First-principles data

Crystal & Symmetry & Method & Computed direct band gap [eV] & Computed energy gap including spin-orbit interaction [eV] \\
\hline
Ba$_{3}$B$_{2}$N$_{4}$ & P2$_{1}$2$_{1}$2$_{1}$ & HSE06 & 3.75 & 3.56 \\